Simulation summary

| crystal | symmetry | system | functional | remark | result | experimental value |
|---|---|---|---|---|---|---|
| CoPd2Se4 | C2/m, monoclinic | double counting: fixed, kelvin: 600 | PBEsol+DMFT at 600 K with a fixed double counting, paramagnetic | - | DMFT gap in the paramagnetic phase 0.0 eV; DMFT quasiparticle mass enhancement m*/m_b 1.3; γ_DMFT per f.u. 13.8 mJ/(mol K²); largest long-time local moment (z component, paramagnetic DMFT) 0.4 μB; largest equal-time local moment ⟨m_z²⟩^(1/2) from dynamical mean-field theory (DMFT) 1.48 μB | - |
| Tl3TaS4 | P63, hexagonal | - | r²SCAN | - | formation enthalpy -0.80 eV per atom | - |
| CsRb2AuBr4 | I4/mmm, tetragonal | - | r2SCAN+rVV10 | - | theoretical density 4.40 g cm⁻³; signed distance to the hull of all other phases (positive above) 157 meV/atom; atomization energy per atom 2.94 eV per atom | - |
| YNiGe | Pnma, orthorhombic | - | r²SCAN | - | magnetization M 0.00 μB per atom | - |
| CeNb5Ru4 | P4/m, tetragonal | - | r²SCAN | - | theoretical density 9.89 g cm⁻³; signed distance to the hull of all other phases (positive above) 97 meV/atom; atomization energy per atom 6.36 eV per atom; total density of states (TDOS) at E_F 0.63 per eV per atom | - |
| Sr2MnWO6 | P21/c, monoclinic | - | PBEsol | - | magnetization M 0.00 μB per atom | - |
| Li8MgGe | R-3m | - | PBE | - | formation enthalpy -0.15 eV per atom | - |
| potassium hexafluorobromate(V) (KBrF6) | R-3, rhombohedral | - | PBE0 | - | magnetization M 0.00 μB per atom | - |
| Ra3Pr2O6 | R3, rhombohedral | - | r²SCAN | - | theoretical density 7.46 g cm⁻³; signed distance to the hull of all other phases (positive above) 65 meV/atom | - |
| Tl2GeSe3 | P-1 | - | HSEsol | - | formation enthalpy -0.40 eV per atom | - |
| Li3Ta3Pd2Pt4 | Cm, monoclinic | - | r²SCAN | - | compression modulus 89 GPa | - |
| Ra2FeO4 | I4/mmm, tetragonal | - | r²SCAN | the magnetic order is undecided | maximum on-site magnetic moment 3.14 μB; net magnetization 0.41 T; magnitude of the spin polarization at the Fermi level 34 %; energy advantage of parallel spin alignment over the best alternative arrangement 1 meV per magnetic atom | - |
| Zr2BiAs | P63/mmc | - | r²SCAN | - | theoretical density 8.37 g cm⁻³; signed distance to the hull of all other phases (positive above) -64 meV/atom; atomization energy per atom 5.10 eV per atom; total density of states (TDOS) at E_F 0.28 per eV per atom | - |
| CsAu3S2 | R-3m | - | HSEsol | - | computed smallest valence-to-conduction band separation at the same k-point 2.61 eV; computed energy gap including spin-orbit interaction 2.30 eV; theoretical density 6.66 g cm⁻³; signed distance to the hull of all other phases (positive above) 17 meV/atom | - |
| Ba3MnTc2O9 | R-3m, rhombohedral | - | PBE+U | - | computed smallest valence-to-conduction band separation at the same k-point 0.43 eV | - |
| Ba2ReTcO6 | Fm-3m, cubic | transition: Curie | PBE linear response, mean field | - | mean-field T_C from linear-response exchange parameters 1110 K | - |
| spinel cobalt ferrite | - | - | r2SCAN+rVV10 | - | maximum on-site magnetic moment 3.85 μB; net magnetization 1.08 T; magnitude of the spin polarization at the Fermi level 8 %; energy advantage of parallel spin alignment over the best alternative arrangement -151 meV per magnetic atom | saturation magnetisation = 0.534 T (spinel, 298 K) |
| MnFe2TcO6 | Pc | - | r2SCAN+U | - | theoretical density 5.53 g cm⁻³; signed distance to the hull of all other phases (positive above) 63 meV/atom | - |
| SrSnS2 | P21/c, monoclinic | - | r2SCAN+rVV10 | - | theoretical density 4.32 g cm⁻³; signed distance to the hull of all other phases (positive above) -7 meV/atom; atomization energy per atom 4.40 eV per atom | - |
| ThBe2Ge2 | I4/mmm, tetragonal | - | r²SCAN | - | theoretical density 7.89 g cm⁻³; signed distance to the hull of all other phases (positive above) 88 meV/atom; atomization energy per atom 4.60 eV per atom; total density of states (TDOS) at E_F 0.25 per eV per atom | - |
| Li2BeF4 | R-3 | - | r²SCAN | - | electronic part of the relative permittivity at the r²SCAN level 1.77 | - |
| CsLi3Hg2S4 | I-4m2, tetragonal | - | r2SCAN+rVV10 | - | formation enthalpy -1.00 eV per atom | - |
| Cs3NbSn5 | Cmcm | - | PBE | - | theoretical density 4.73 g cm⁻³; signed distance to the hull of all other phases (positive above) 70 meV/atom; atomization energy per atom 2.97 eV per atom; total density of states (TDOS) at E_F 0.50 per eV per atom | - |
| CsMnVO4 | P1 | - | r2SCAN+U | - | theoretical density 3.44 g cm⁻³; signed distance to the hull of all other phases (positive above) 38 meV/atom | - |
| BaZnSi | I41md, tetragonal | - | PBE | - | formation enthalpy -0.32 eV per atom | - |
| Tl4GeTe4 | P-421c, tetragonal | - | HSE06 | - | computed smallest valence-to-conduction band separation at the same k-point 1.01 eV | - |
| GeAsF7 | P1, triclinic | - | rev-vdW-DF2 | - | formation enthalpy -2.29 eV per atom | - |
| CsRb2P | Fm-3m, cubic | - | r2SCAN+rVV10 | - | average volume per atom 35.9 Å3/atom | - |
| Lu3TaNb2O12 | P1 | no spin | r2SCAN+rVV10 | - | computed electronic band gap 3.66 eV | - |
| Li2Ag3Ni2F10 | I4/mmm | - | r2SCAN+U | - | average volume per atom 12.0 Å3/atom | - |
| RbCuI4 | P42/m, tetragonal | - | r²SCAN | - | average volume per atom 41.2 Å3/atom | - |
| Mg2Fe3CrO8 | R-3m | - | r2SCAN+U | - | computed smallest valence-to-conduction band separation at the same k-point 1.99 eV | - |